Relaxed structures from a DFT study of these cases:
- a Si vacancy with added H near the interface of HfO2 on Si(001)
- a Si vacancy near the interface of HfO2 on Si(001)

They can include metastable forms and reference structures, such as a clean host or a free molecule. Learned potentials proposed many of the starting structures, and made any amorphous part.

A periodic cell (H5Hf39O90Si103, charge +3), relaxed in r2SCAN:
237
Lattice="10.8885 0 0 0 10.8885 0 -0.3885 -0.5417 31.6355" pbc="T T T"
O 1.249 4.183 0.246
O 1.378 9.393 0.163
Si 7.67 8.386 0.401
Si 0.19 10.5 0.434
Si 5.382 10.708 0.442
Si 2.432 3.077 0.56
Si 7.482 3.191 0.732
Si 5.859 4.981 0.74
Si 0.014 5.192 0.657
Si 2.421 8.24 0.694
Si 1.266 1.332 1.707
Si 9.359 9.487 1.713
Si 6.572 1.349 1.84
Si 9.346 4.028 1.934
Si 4.012 4.113 1.943
Si 6.731 6.803 1.91
Si 3.962 9.506 1.898
Si 1.17 6.763 1.969
Si 8.054 0.004 3.118
Si 2.599 0.036 3.194
Si 10.768 2.624 3.171
Si 5.327 8.141 3.245
Si 10.672 8.168 3.218
Si 5.27 2.672 3.299
Si 2.627 5.467 3.276
Si 8.103 5.486 3.301
Si 1.242 4.041 4.545
Si 1.208 9.538 4.536
Si 6.713 9.54 4.536
Si 3.927 1.333 4.647
Si 9.402 1.321 4.558
Si 6.693 4.083 4.592
Si 3.958 6.824 4.637
Si 9.433 6.816 4.669
Si 5.349 -0.018 5.94
Si 10.756 -0.011 5.938
Si 8.082 2.718 5.936
Si -0.068 5.426 5.949
Si 2.575 8.194 5.945
Si 8.039 8.196 5.947
Si 2.584 2.726 5.967
Si 5.323 5.438 5.962
Si 1.231 1.35 7.304
Si 6.701 1.367 7.297
Si 3.962 4.082 7.33
Si 9.467 4.072 7.311
Si 1.267 6.793 7.333
Si 6.694 6.825 7.291
Si 3.968 9.53 7.301
Si 9.411 9.523 7.317
Si 8.086 5.469 8.609
Si 2.616 0.021 8.655
Si 8.056 0.014 8.673
Si -0.043 2.738 8.71
Si 5.341 2.719 8.674
Si 2.629 5.442 8.721
Si 5.305 8.15 8.662
Si 10.776 8.166 8.674
Si 9.469 1.347 10.011
Si 3.958 1.377 10.05
Si 6.718 4.138 9.961
Si 9.432 6.779 10.02
Si 1.28 9.531 10.004
Si 6.676 9.523 9.999
Si 1.355 4.048 10.145
Si 3.991 6.798 10.08
Si 8.12 2.831 11.297
Si 8.021 8.153 11.331
Si -0.02 0.045 11.382
Si 5.243 -0.035 11.393
Si -0.082 5.424 11.397
Si 5.401 5.439 11.418
Si 2.618 8.189 11.398
Si 2.785 2.722 11.611
Si 6.815 1.322 12.413
Si 9.454 9.501 12.557
Si 1.323 6.753 12.719
Si 9.434 4.104 12.785
Si 6.693 6.831 12.767
Si 1.299 1.367 12.877
Si 3.897 9.531 12.855
Si 4.322 4.09 13.033
Si 8.101 0.074 13.823
Si 10.674 8.054 13.93
Si 7.948 5.368 14.117
Si 5.241 8.115 14.14
Si -0.077 2.775 14.179
Si 2.735 5.447 14.165
Si 2.516 -0.058 14.319
Si 6.198 4.047 15.086
Si 6.711 9.644 15.085
Si 9.272 1.413 15.334
Si 9.421 6.718 15.393
Si 1.013 9.375 15.373
Si 1.34 4.127 15.538
Si 3.885 6.855 15.695
Si 3.398 0.77 16.405
Si 7.421 2.436 16.39
Si 8.105 8.356 16.374
Si 10.319 -0.279 16.568
Si 5.593 -0.02 16.707
Si 0.302 5.872 16.721
Si 1.889 7.674 16.703
Si 2.851 3.018 17.017
Si 5.11 5.247 16.993
O 6.551 1.256 17.194
O 9.123 9.52 17.186
O 7.023 7.625 17.289
H 7.885 3.347 17.491
O 4.057 4.053 17.498
O 2.698 0.045 17.751
O 5.279 9.801 17.95
O -0.186 0.266 18.086
H 1.973 8.165 18.105
O -0.071 5.404 18.229
O 5.775 5.746 18.422
O 2.322 2.644 18.542
Hf 5.93 7.914 18.937
H 6.276 2.656 18.962
Hf 3.691 10.012 19.347
Hf 9.123 10.218 19.259
O 7.606 8.972 19.432
Hf 1.062 1.318 19.48
O 3.836 7.843 19.473
O 5.907 3.168 19.694
O 7.971 0.872 19.827
O 10.605 2.759 19.793
O 4.409 1.027 19.94
Hf 10.079 4.792 19.941
O 8.544 6.134 19.903
Hf 3.827 3.175 20.233
O 9.957 8.722 20.336
O 1.96 10.354 20.295
Hf 6.81 5.003 20.419
O 2.403 4.595 20.537
O 8.434 3.709 20.568
O 5.253 9.6 20.636
O 10.39 0.334 20.698
O 6.413 7.09 20.724
Hf 6.217 0.53 20.877
O 4.768 5.018 20.997
O 2.099 2.021 21.119
Hf 3.244 6.617 21.081
Hf 8.237 7.825 21.19
Hf 9.138 1.961 21.346
O 0.234 5.289 21.55
Hf 0.56 9.505 21.532
O 1.444 7.674 21.595
O 7.439 9.899 21.89
O 7.205 1.832 22.157
O 4.121 2.833 22.243
Hf 1.553 3.865 22.305
O 4.216 7.719 22.328
O 10.598 2.795 22.534
O 6.861 4.958 22.46
O 9.072 6.409 22.468
O 5.067 0.306 22.664
Hf 3.083 0.967 22.817
O 2.996 5.425 22.928
Hf 5.559 9.035 22.86
O 1.209 -0.076 22.968
O 10.137 8.777 22.998
Hf 0.091 6.753 23.064
Hf 4.982 4.536 23.224
O 9.229 0.689 23.333
O 7.332 7.972 23.255
O 2.033 2.34 23.742
Hf 8.491 9.753 23.798
Hf 0.16 1.452 24.064
Hf 6.679 1.515 24.117
O 0.813 5.026 24.058
Hf 7.782 5.987 24.053
O 6.028 3.311 24.392
O 1.594 7.715 24.369
O 3.205 -0.294 24.499
O 5.675 6.03 24.497
O 6.589 10.363 24.485
O 4.88 8.582 24.797
O 9.898 6.634 24.881
Hf 2.593 5.969 24.973
O 3.655 4.234 25.1
O 8.511 4.416 25.213
Hf 1.646 9.48 25.413
O 5.001 1.378 25.534
O 0.189 2.809 25.52
O 0.645 0.313 25.7
O 7.941 1.515 25.71
O 8.825 9.591 25.736
Hf 10.476 4.769 25.799
O 7.602 7.04 25.851
Hf 4.731 10.298 25.926
Hf 5.629 7.252 26.155
Hf 4.311 3.002 26.475
O 1.371 5.633 26.549
O 3.613 6.815 26.511
Hf 9.358 7.731 26.63
Hf 7.743 3.284 26.842
O 0.314 8.64 26.799
O 3.045 9.453 26.847
O 5.893 4.201 26.898
O 6.182 9.2 27.049
Hf 7.965 -0.153 27.333
O 9.731 3.354 27.342
Hf 0.436 1.789 27.366
O 2.446 2.691 27.361
O 9.838 5.952 27.529
O 4.449 0.33 27.95
O 9.784 0.469 27.862
O 7.03 1.678 27.967
O 6.099 6.733 28.143
Hf 2.279 6.644 28.155
O 8.844 8.885 28.247
O 1.399 0.193 28.506
O 7.787 4.291 28.742
O 3.625 5.267 28.701
Hf -0.102 9.711 28.745
O 4.699 2.948 28.763
Hf 5.817 4.885 28.904
Hf 3.116 9.917 28.901
Hf 10.022 4.58 29.048
O 1.628 8.458 29.04
O 0.468 2.927 29.091
O 6.911 -0.434 29.193
Hf 2.437 3.602 29.196
O 1.139 5.337 29.182
Hf 6.373 8.476 29.232
Hf 5.603 1.17 29.295
O 4.381 8.444 29.263
O 7.515 7.354 30.506
O 10.216 10.264 30.552
O 4.415 -0.051 30.651
O 2.778 2.391 30.744
O 5.364 4.87 30.814
H 7.279 2.311 30.88
O 9.764 5.099 30.931
H 2.68 7.024 31.167
O 6.111 9.021 31.565

A periodic cell (H5Hf39O90Si103, charge +2, net moment 1 μB), relaxed in r2SCAN:
237
Lattice="10.8885 0 0 0 10.8885 0 -0.3885 -0.5417 31.6355" pbc="T T T"
O 1.28 4.165 0.219
O 1.388 9.366 0.154
Si 7.686 8.359 0.39
Si 0.207 10.479 0.44
Si 5.397 10.69 0.443
Si 2.455 3.05 0.543
Si 7.502 3.167 0.715
Si 5.874 4.955 0.741
Si 0.044 5.167 0.658
Si 2.437 8.216 0.681
Si 1.293 1.306 1.699
Si 9.378 9.454 1.704
Si 6.604 1.321 1.828
Si 9.373 3.993 1.918
Si 4.031 4.077 1.933
Si 6.755 6.774 1.902
Si 3.982 9.474 1.887
Si 1.2 6.734 1.964
Si 8.078 -0.031 3.111
Si 2.623 0.004 3.184
Si 10.792 2.591 3.162
Si 5.351 8.11 3.235
Si 10.695 8.134 3.207
Si 5.3 2.642 3.284
Si 2.653 5.433 3.269
Si 8.131 5.452 3.284
Si 9.43 1.282 4.549
Si 1.269 4.003 4.534
Si 1.23 9.505 4.524
Si 6.739 9.502 4.528
Si 3.964 1.297 4.625
Si 6.718 4.051 4.577
Si 3.986 6.789 4.627
Si 9.457 6.777 4.653
Si 5.375 -0.056 5.925
Si 10.785 -0.05 5.93
Si 2.626 2.686 5.942
Si 8.1 2.677 5.918
Si -0.048 5.384 5.931
Si 2.6 8.158 5.929
Si 8.068 8.151 5.936
Si 5.36 5.411 5.952
Si 1.283 1.312 7.276
Si 6.728 1.32 7.287
Si 4 4.046 7.307
Si 9.484 4.027 7.287
Si 1.283 6.756 7.307
Si 6.719 6.796 7.298
Si 3.997 9.491 7.285
Si 9.432 9.481 7.305
Si 2.655 -0.026 8.643
Si 8.108 5.415 8.599
Si 8.079 -0.043 8.659
Si -0.008 2.685 8.652
Si 5.367 2.677 8.658
Si 2.655 5.409 8.678
Si -0.088 8.124 8.655
Si 5.341 8.141 8.665
Si 3.991 1.331 10.042
Si 9.52 1.301 9.95
Si 6.76 4.069 9.96
Si 9.446 6.744 10.002
Si 3.999 6.777 10.042
Si 1.31 9.485 9.991
Si 6.669 9.527 10.04
Si 1.363 4.013 10.075
Si 8.207 2.72 11.226
Si -0.014 -0.028 11.35
Si -0.025 5.404 11.346
Si 8.016 8.091 11.312
Si 5.377 5.382 11.351
Si 2.649 8.163 11.399
Si 5.326 0.027 11.453
Si 2.744 2.674 11.529
Si 9.452 9.434 12.545
Si 6.806 1.502 12.605
Si 9.504 4.047 12.676
Si 1.344 6.721 12.725
Si 6.668 6.744 12.728
Si 1.291 1.314 12.84
Si 3.937 9.532 12.842
Si 4.214 4.031 12.912
Si 8.128 0.012 13.779
Si 10.627 7.962 13.915
Si 7.891 5.151 13.964
Si 2.748 5.392 14.145
Si 5.255 8.068 14.122
Si -0.066 2.731 14.152
Si 6.222 3.241 14.155
Si 2.496 -0.104 14.305
Si 6.723 9.599 15.076
Si 9.252 1.385 15.305
Si 0.973 9.326 15.343
Si 9.312 6.592 15.358
Si 1.347 4.094 15.53
Si 3.897 6.808 15.679
Si 7.247 2.388 16.189
Si 3.371 0.772 16.39
Si 8.068 8.296 16.412
H 6.365 4.924 16.517
Si 10.298 10.59 16.552
Si 5.552 -0.067 16.669
Si 0.256 5.837 16.677
Si 1.868 7.627 16.664
Si 2.912 3.047 17.008
O 6.538 1.2 17.142
Si 5.131 5.386 17.191
O 9.122 9.481 17.196
O 4.165 4.049 17.443
O 7.004 7.629 17.407
O 2.67 0.1 17.778
O 5.239 9.803 17.958
O -0.185 0.279 18.067
H 1.976 8.094 18.073
O -0.109 5.408 18.209
O 2.377 2.7 18.551
O 5.572 5.918 18.687
H 6.299 2.773 18.975
Hf 5.908 8.007 19.049
Hf 9.131 10.261 19.241
Hf 1.068 1.372 19.449
Hf 3.678 10.078 19.356
O 3.775 7.941 19.543
O 7.614 9.039 19.49
O 5.903 3.292 19.688
O 7.973 0.917 19.839
O 10.607 2.809 19.787
Hf 10.055 4.845 19.932
O 8.522 6.203 19.931
O 4.438 1.08 19.966
Hf 3.844 3.216 20.26
O 9.983 8.769 20.306
O 1.963 10.427 20.325
O 2.423 4.642 20.546
Hf 6.799 5.09 20.501
O 8.421 3.761 20.571
O 5.264 9.633 20.632
O 10.393 0.386 20.686
Hf 6.235 0.548 20.894
O 6.426 7.194 20.867
O 2.096 2.069 21.113
O 4.769 5.065 21.106
Hf 3.226 6.667 21.105
Hf 8.282 7.9 21.237
Hf 9.135 2.009 21.338
O 0.235 5.332 21.538
Hf 0.555 9.552 21.525
O 1.427 7.716 21.614
O 7.437 9.932 21.926
O 7.199 1.869 22.172
O 4.125 2.85 22.27
Hf 1.543 3.902 22.299
O 4.172 7.778 22.366
O 10.592 2.838 22.536
O 6.868 4.959 22.524
O 9.062 6.419 22.484
O 5.06 0.312 22.674
Hf 3.077 0.99 22.813
O 10.085 8.798 22.948
Hf 5.571 9.04 22.867
O 1.193 -0.05 22.985
O 2.969 5.462 22.951
Hf 0.079 6.783 23.067
O 9.235 0.727 23.333
Hf 4.961 4.568 23.262
O 7.36 8.017 23.324
O 2.027 2.371 23.733
Hf 8.486 9.802 23.829
Hf 0.157 1.492 24.064
Hf 6.666 1.551 24.131
O 0.791 5.061 24.064
Hf 7.78 6.025 24.081
O 5.998 3.336 24.447
O 1.569 7.758 24.38
O 3.194 -0.254 24.513
O 5.667 6.073 24.512
O 6.589 10.406 24.509
O 4.885 8.617 24.809
O 9.887 6.674 24.895
Hf 2.574 6.013 24.985
O 3.639 4.28 25.117
O 8.51 4.444 25.229
Hf 1.64 9.519 25.425
O 0.195 2.845 25.526
O 4.993 1.401 25.554
O 0.629 0.346 25.704
O 7.941 1.547 25.712
Hf 10.473 4.8 25.809
O 8.824 9.615 25.759
O 7.596 7.049 25.897
Hf 4.724 10.327 25.939
Hf 5.623 7.286 26.176
Hf 4.323 3.041 26.476
O 3.605 6.85 26.52
O 1.364 5.668 26.562
Hf 9.354 7.754 26.651
O 0.307 8.674 26.808
Hf 7.744 3.309 26.853
O 5.901 4.239 26.911
O 3.04 9.485 26.856
O 6.179 9.226 27.065
O 9.733 3.376 27.349
Hf 7.961 -0.13 27.352
Hf 0.437 1.815 27.369
O 2.451 2.717 27.363
O 9.84 5.977 27.544
O 9.78 0.499 27.874
O 4.45 0.347 27.969
O 7.025 1.699 27.973
Hf 2.288 6.669 28.175
O 6.089 6.758 28.159
O 8.84 8.912 28.265
O 1.401 0.218 28.506
O 3.631 5.284 28.706
Hf -0.099 9.737 28.748
O 4.705 2.969 28.757
O 7.793 4.311 28.753
Hf 5.825 4.909 28.917
Hf 3.118 9.941 28.918
O 1.626 8.483 29.045
O 0.475 2.947 29.093
Hf 10.03 4.599 29.057
O 6.911 -0.41 29.209
Hf 2.445 3.616 29.202
O 1.145 5.355 29.189
Hf 6.367 8.496 29.249
Hf 5.602 1.194 29.314
O 4.368 8.451 29.257
O 7.518 7.338 30.487
O 10.233 10.266 30.561
O 4.423 -0.059 30.656
O 2.797 2.368 30.719
O 5.361 4.859 30.819
H 7.282 2.294 30.855
O 9.782 5.096 30.942
H 2.687 7.007 31.143
O 6.122 9 31.546

A periodic cell (H5Hf39O90Si103, charge +3), relaxed in r2SCAN:
237
Lattice="10.8885 0 0 0 10.8885 0 -0.3885 -0.5417 31.6355" pbc="T T T"
O 1.283 4.17 0.222
O 1.387 9.37 0.158
Si 7.686 8.36 0.389
Si 0.207 10.483 0.445
Si 5.398 10.693 0.445
Si 2.458 3.054 0.541
Si 7.503 3.171 0.712
Si 5.873 4.957 0.743
Si 0.048 5.171 0.663
Si 2.436 8.219 0.678
Si 1.295 1.31 1.697
Si 9.377 9.456 1.703
Si 6.606 1.326 1.825
Si 9.374 3.994 1.915
Si 4.032 4.079 1.933
Si 6.756 6.776 1.9
Si 3.982 9.475 1.885
Si 1.203 6.738 1.965
Si 8.079 -0.027 3.107
Si 2.624 0.007 3.178
Si 10.794 2.593 3.156
Si 5.351 8.112 3.229
Si 10.696 8.138 3.203
Si 5.302 2.645 3.28
Si 2.656 5.436 3.266
Si 8.133 5.455 3.279
Si 9.432 1.287 4.542
Si 1.27 4.006 4.526
Si 1.231 9.51 4.517
Si 6.739 9.505 4.52
Si 3.965 1.299 4.618
Si 6.719 4.056 4.57
Si 3.988 6.792 4.621
Si 9.458 6.781 4.647
Si 5.375 -0.055 5.915
Si 10.786 -0.046 5.921
Si 2.627 2.689 5.931
Si 8.102 2.683 5.906
Si -0.047 5.388 5.92
Si 5.362 5.417 5.944
Si 2.601 8.162 5.917
Si 8.069 8.155 5.926
Si 1.285 1.315 7.264
Si 6.731 1.323 7.269
Si 4.002 4.049 7.293
Si 9.483 4.035 7.275
Si 1.284 6.76 7.292
Si 6.719 6.803 7.29
Si 3.995 9.495 7.273
Si 9.433 9.485 7.292
Si 2.652 -0.026 8.631
Si 8.079 -0.038 8.642
Si -0.009 2.69 8.632
Si 5.371 2.677 8.636
Si 8.111 5.426 8.59
Si -0.085 8.128 8.639
Si 2.658 5.413 8.66
Si 5.341 8.15 8.655
Si 9.526 1.299 9.928
Si 6.762 4.067 9.938
Si 3.998 1.33 10.018
Si 1.358 4.019 10.049
Si 3.996 6.785 10.022
Si 9.453 6.756 9.992
Si 1.309 9.481 9.98
Si 6.671 9.54 10.028
Si 8.226 2.731 11.198
Si -0.015 -0.026 11.335
Si -0.015 5.416 11.328
Si 5.382 5.388 11.319
Si 8.019 8.108 11.302
Si 5.318 0.027 11.445
Si 2.648 8.164 11.388
Si 2.734 2.665 11.485
Si 9.456 9.445 12.546
Si 6.812 1.519 12.572
Si 9.514 4.056 12.65
Si 1.339 6.731 12.719
Si 6.668 6.752 12.698
Si 1.305 1.303 12.813
Si 4.159 4.057 12.847
Si 3.935 9.527 12.834
Si 8.105 0.025 13.789
Si 7.918 5.183 13.934
Si 10.624 7.966 13.919
Si 6.194 3.338 14.036
Si -0.025 2.756 14.103
Si 2.739 5.396 14.14
Si 5.253 8.048 14.098
Si 2.495 -0.111 14.293
Si 6.724 9.558 15.068
Si 9.381 1.356 15.279
Si 1.003 9.294 15.348
Si 9.326 6.589 15.368
Si 1.361 4.082 15.53
Si 3.942 6.765 15.671
Si 7.21 2.11 15.77
Si 3.36 0.748 16.381
Si 8.071 8.277 16.427
Si 5.523 -0.117 16.639
H 6.406 4.79 16.606
Si 10.334 10.537 16.587
Si 0.266 5.815 16.686
Si 1.905 7.586 16.665
O 6.551 1.206 16.964
Si 2.908 3.018 17.017
Si 5.16 5.333 17.213
O 9.122 9.47 17.198
O 4.154 4.027 17.439
O 6.988 7.616 17.4
O 2.678 0.047 17.75
O 5.261 9.813 17.961
O -0.181 0.26 18.083
H 2 8.059 18.07
O -0.118 5.386 18.208
O 2.364 2.67 18.548
O 5.564 5.911 18.694
H 6.337 2.738 19.044
Hf 5.904 7.999 19.068
Hf 9.12 10.26 19.261
Hf 3.672 10.075 19.359
Hf 1.051 1.382 19.487
O 3.769 7.936 19.538
O 7.623 9.017 19.482
O 5.897 3.313 19.681
O 7.947 0.919 19.828
O 10.591 2.81 19.797
O 4.449 1.077 19.947
Hf 10.046 4.848 19.95
O 8.517 6.2 19.933
Hf 3.848 3.206 20.289
O 9.985 8.769 20.311
O 1.953 10.424 20.318
Hf 6.797 5.089 20.528
O 8.413 3.758 20.581
O 2.42 4.627 20.551
O 5.275 9.613 20.602
O 10.372 0.387 20.703
Hf 6.222 0.528 20.91
O 6.426 7.191 20.882
O 2.096 2.064 21.127
O 4.764 5.058 21.118
Hf 3.216 6.658 21.112
Hf 8.287 7.901 21.253
Hf 9.117 2.005 21.361
O 0.234 5.336 21.543
Hf 0.556 9.547 21.535
O 1.424 7.714 21.621
O 7.443 9.92 21.917
O 7.18 1.857 22.182
O 4.133 2.834 22.285
Hf 1.533 3.903 22.314
O 4.162 7.776 22.363
O 10.577 2.839 22.54
O 6.866 4.952 22.541
O 9.058 6.413 22.49
O 5.019 0.257 22.654
Hf 3.067 0.983 22.851
O 10.077 8.798 22.946
Hf 5.565 9.025 22.876
O 1.187 -0.044 22.987
O 2.962 5.46 22.956
Hf 0.073 6.786 23.082
O 9.213 0.739 23.349
Hf 4.957 4.565 23.281
O 7.364 8.019 23.336
O 2.011 2.382 23.745
Hf 8.48 9.8 23.841
Hf 0.145 1.497 24.081
O 0.785 5.064 24.072
Hf 7.779 6.024 24.097
Hf 6.7 1.563 24.167
O 1.564 7.763 24.388
O 3.176 -0.231 24.548
O 6 3.341 24.462
O 5.662 6.083 24.515
O 6.589 10.419 24.497
O 4.879 8.63 24.811
O 9.881 6.68 24.903
Hf 2.571 6.016 24.995
O 3.641 4.284 25.123
O 8.508 4.448 25.244
O 0.187 2.849 25.538
Hf 1.631 9.517 25.45
O 5.014 1.404 25.564
O 0.616 0.345 25.711
O 7.964 1.558 25.737
Hf 10.471 4.805 25.823
O 8.819 9.62 25.768
O 7.591 7.051 25.907
Hf 4.719 10.335 25.953
Hf 5.62 7.295 26.183
Hf 4.331 3.047 26.485
O 3.604 6.858 26.523
O 1.364 5.675 26.57
Hf 9.345 7.759 26.666
O 0.302 8.674 26.823
Hf 7.748 3.324 26.884
O 5.903 4.252 26.921
O 3.04 9.483 26.871
O 6.175 9.235 27.067
Hf 7.964 -0.12 27.369
Hf 0.44 1.821 27.383
O 2.455 2.724 27.366
O 9.739 3.388 27.366
O 9.839 5.985 27.555
O 9.781 0.507 27.889
O 4.445 0.356 27.977
O 7.021 1.708 27.984
Hf 2.291 6.68 28.185
O 6.087 6.769 28.162
O 8.836 8.921 28.275
O 1.4 0.223 28.511
O 3.634 5.295 28.709
O 4.704 2.979 28.76
O 7.792 4.322 28.768
Hf -0.1 9.744 28.761
Hf 5.823 4.923 28.926
Hf 3.116 9.948 28.933
O 0.483 2.955 29.103
Hf 10.042 4.611 29.071
O 1.624 8.492 29.058
O 6.904 -0.402 29.215
Hf 2.453 3.624 29.205
O 1.15 5.365 29.197
Hf 5.596 1.203 29.322
O 4.364 8.453 29.262
Hf 6.364 8.504 29.256
O 7.514 7.339 30.487
O 10.227 10.276 30.57
O 4.42 -0.056 30.661
O 2.804 2.372 30.721
O 5.35 4.865 30.825
H 7.286 2.299 30.854
O 9.783 5.108 30.953
H 2.686 7.008 31.141
O 6.123 9.003 31.549

A periodic cell (H5Hf39O90Si103, charge +1), relaxed in r2SCAN:
237
Lattice="10.8885 0 0 0 10.8885 0 -0.3885 -0.5417 31.6355" pbc="T T T"
O 1.275 4.162 0.222
O 1.389 9.363 0.153
Si 7.684 8.363 0.389
Si 0.207 10.476 0.433
Si 5.397 10.694 0.44
Si 2.453 3.051 0.544
Si 7.5 3.166 0.721
Si 5.875 4.955 0.739
Si 0.039 5.167 0.655
Si 2.437 8.215 0.685
Si 1.291 1.304 1.7
Si 9.377 9.456 1.705
Si 6.601 1.321 1.834
Si 9.371 3.995 1.923
Si 4.031 4.078 1.934
Si 6.753 6.775 1.903
Si 3.982 9.476 1.89
Si 1.196 6.733 1.966
Si 8.077 -0.031 3.119
Si 2.62 0.004 3.19
Si 10.791 2.59 3.167
Si 5.348 8.11 3.24
Si 10.693 8.134 3.212
Si 5.297 2.642 3.291
Si 2.65 5.432 3.274
Si 8.126 5.452 3.291
Si 1.268 4.002 4.543
Si 1.229 9.505 4.534
Si 6.737 9.501 4.537
Si 3.961 1.297 4.634
Si 9.428 1.282 4.559
Si 6.716 4.05 4.588
Si 3.983 6.788 4.635
Si 9.455 6.778 4.662
Si 5.373 -0.057 5.936
Si 10.783 -0.05 5.943
Si 8.098 2.676 5.932
Si -0.051 5.383 5.942
Si 2.598 8.157 5.942
Si 8.065 8.15 5.948
Si 2.623 2.686 5.955
Si 5.356 5.41 5.964
Si 1.281 1.311 7.293
Si 6.726 1.317 7.304
Si 3.997 4.044 7.324
Si 9.483 4.025 7.303
Si 1.281 6.754 7.323
Si 6.717 6.793 7.311
Si 3.996 9.49 7.301
Si 9.43 9.481 7.319
Si 8.105 5.412 8.616
Si 2.656 -0.024 8.661
Si 8.078 -0.046 8.68
Si -0.011 2.682 8.673
Si 5.365 2.675 8.677
Si 2.652 5.407 8.698
Si -0.092 8.122 8.673
Si 5.341 8.137 8.681
Si 9.513 1.303 9.976
Si 6.758 4.065 9.982
Si 9.441 6.741 10.022
Si 1.307 9.487 10.005
Si 3.988 1.333 10.069
Si 1.364 4.009 10.101
Si 4.003 6.771 10.062
Si 6.666 9.523 10.062
Si 8.192 2.713 11.26
Si 8.01 8.083 11.338
Si -0.013 -0.027 11.368
Si -0.034 5.395 11.368
Si 5.371 5.368 11.377
Si 2.648 8.162 11.408
Si 5.335 0.032 11.477
Si 2.754 2.684 11.566
Si 9.449 9.436 12.56
Si 6.793 1.51 12.657
Si 9.498 4.038 12.707
Si 1.349 6.715 12.733
Si 6.667 6.721 12.755
Si 1.287 1.321 12.865
Si 3.939 9.53 12.853
Si 4.265 4.003 12.968
Si 8.143 0.024 13.8
Si 10.634 7.961 13.917
Si 7.873 5.118 14.004
Si 2.759 5.385 14.146
Si 5.247 8.057 14.132
Si -0.097 2.703 14.192
Si 2.501 -0.1 14.318
Si 6.238 3.173 14.311
Si 6.716 9.598 15.061
Si 9.309 6.588 15.35
Si 0.951 9.355 15.344
Si 9.147 1.444 15.366
Si 1.344 4.098 15.526
Si 3.854 6.834 15.694
Si 3.391 0.787 16.401
H 6.3 5.049 16.38
Si 8.073 8.303 16.392
Si 10.264 -0.252 16.518
Si 7.262 2.504 16.578
Si 5.572 -0.084 16.679
Si 0.255 5.849 16.669
Si 1.837 7.661 16.663
Si 2.921 3.063 17
Si 5.114 5.411 17.166
O 9.119 9.488 17.182
O 6.584 1.07 17.263
O 7.022 7.628 17.399
O 4.173 4.061 17.476
O 2.663 0.134 17.797
O 5.192 9.739 17.928
O -0.188 0.285 18.052
H 1.959 8.119 18.077
O -0.092 5.424 18.208
O 2.377 2.716 18.546
O 5.607 5.898 18.669
H 6.319 2.931 18.889
Hf 5.916 7.997 19.019
Hf 9.133 10.26 19.218
Hf 3.681 10.066 19.347
Hf 1.079 1.355 19.415
O 3.783 7.928 19.545
O 7.61 9.041 19.48
O 5.925 3.238 19.733
O 10.615 2.802 19.776
O 7.999 0.911 19.855
Hf 10.059 4.834 19.91
O 8.525 6.202 19.925
O 4.404 1.078 19.974
Hf 3.841 3.226 20.218
O 9.978 8.77 20.297
O 1.975 10.423 20.336
O 2.425 4.653 20.535
Hf 6.802 5.083 20.479
O 8.433 3.765 20.588
O 5.268 9.659 20.627
O 10.413 0.381 20.67
Hf 6.232 0.594 20.861
O 6.423 7.193 20.854
O 2.092 2.075 21.096
O 4.77 5.078 21.092
Hf 3.234 6.673 21.096
Hf 8.274 7.896 21.214
Hf 9.15 2.008 21.321
O 0.231 5.321 21.526
Hf 0.55 9.553 21.514
O 1.422 7.712 21.604
O 7.43 9.946 21.922
O 7.212 1.878 22.167
O 4.121 2.861 22.242
Hf 1.551 3.898 22.278
O 4.171 7.797 22.359
O 10.608 2.835 22.532
O 6.864 4.961 22.513
O 9.062 6.423 22.475
O 5.078 0.348 22.668
Hf 3.082 0.991 22.76
Hf 5.576 9.06 22.841
O 2.975 5.464 22.944
O 10.09 8.796 22.948
O 1.194 -0.064 22.989
Hf 0.08 6.778 23.047
Hf 4.959 4.567 23.24
O 9.253 0.721 23.321
O 7.356 8.018 23.308
O 2.044 2.357 23.715
Hf 8.488 9.804 23.805
Hf 0.171 1.49 24.048
Hf 6.649 1.547 24.105
O 0.796 5.061 24.052
Hf 7.778 6.027 24.062
O 5.982 3.33 24.44
O 1.572 7.754 24.367
O 3.212 -0.27 24.478
O 5.666 6.065 24.506
O 6.585 10.405 24.504
O 4.896 8.608 24.799
O 9.892 6.669 24.883
Hf 2.574 6.014 24.97
O 3.632 4.278 25.108
O 8.509 4.443 25.215
Hf 1.648 9.528 25.389
O 4.986 1.395 25.549
O 0.204 2.846 25.514
O 0.644 0.352 25.701
O 7.932 1.544 25.695
O 8.821 9.614 25.742
Hf 10.473 4.798 25.793
O 7.599 7.047 25.885
Hf 4.73 10.319 25.918
Hf 5.626 7.28 26.162
Hf 4.323 3.041 26.458
O 3.606 6.847 26.513
O 1.364 5.665 26.551
Hf 9.361 7.756 26.629
Hf 7.743 3.302 26.831
O 0.31 8.681 26.788
O 3.038 9.489 26.835
O 5.902 4.234 26.903
O 6.183 9.222 27.06
Hf 7.959 -0.135 27.333
O 9.731 3.372 27.335
Hf 0.439 1.814 27.353
O 2.454 2.713 27.355
O 9.842 5.977 27.533
O 9.782 0.495 27.857
O 4.455 0.341 27.96
O 7.03 1.696 27.963
Hf 2.286 6.662 28.16
O 6.089 6.753 28.153
O 8.845 8.909 28.25
O 1.403 0.218 28.501
O 7.795 4.307 28.742
O 3.631 5.28 28.7
Hf -0.098 9.735 28.73
O 4.707 2.965 28.752
Hf 5.827 4.902 28.908
Hf 3.118 9.938 28.895
Hf 10.026 4.596 29.043
O 1.628 8.477 29.028
O 0.473 2.945 29.082
O 6.917 -0.414 29.199
Hf 2.445 3.612 29.192
O 1.145 5.35 29.18
Hf 6.37 8.494 29.239
Hf 5.606 1.188 29.301
O 4.372 8.454 29.254
O 7.52 7.344 30.486
O 10.238 10.256 30.549
O 4.428 -0.053 30.652
O 2.792 2.374 30.718
O 5.369 4.855 30.814
H 7.285 2.291 30.862
O 9.783 5.088 30.933
H 2.687 7.005 31.148
O 6.121 9.003 31.545
